Simulation summary

Calculations on ErPtBi (F-43m) (+1% biaxial strain in the (001) plane) with GGA-PBEsol yield an average Fermi velocity of 0.704 10⁵ m/s, a spin polarisation near the Fermi level of -90.43 %, a largest local spin magnetic moment μ_spin of 2.626 μ_B and a half-trace of the in-plane stress tensor (compression negative) of 1.451 GPa. With GGA-PBEsol, we obtain for GaAl2N2P (P21) an average volume per atom of 13.3 A^3/atom. Calculations on NbIrSi (F-43m) with PET-MAD-S 1.6 (machine-learned potential) (remark: without LO-TO splitting) yield an ω_max(Γ) of 298 cm-1. Calculations on Ti6Nb2PdPt3 (I4mm) with GAM (remark: doubtful: the cell and its end members may not have kept one structure) yield a Ti3NbPd2–Ti3NbPt2 mixing energy (P4/mmm endmembers as reference) of -5.025 meV atom⁻¹. Calculations on HfAgSi (P-6m2) with mBEEF yield an average volume per atom of 16.7 A^3/atom. Calculations on SrCaHf2N4 (P4mm) with LDA (remark: doubtful) yield a conduction-band effective mass of 0.29 mₑ. With MACE-MPA-0 (machine-learned potential), we obtain for V4MoAl (P4/mmm) a Hill-averaged shear modulus GH of 32.52 GPa, an isotropic Young's modulus in the Voigt–Reuss–Hill (VRH) scheme of 91.96 GPa, an elastic stiffness coefficient c11 of 273.4 GPa, an elastic stiffness coefficient c12 of 132.0 GPa, an elastic stiffness coefficient c13 of 139.4 GPa and an elastic stiffness coefficient c33 of 235.8 GPa. With MS-B86bl, we obtain for Cd3S2Se (Immm) an average volume per atom of 21.6 A^3/atom.